Simulation summary

DFT (PBE) gives HfTi2N3 (C2/c) a density of states within about 0.4 eV of the Fermi level of 0.402 states/eV per atom.
GFN1-xTB (tight binding) predicts that As2Ga3InP2 (#1) has a volume of 23.6 Å³ per atom.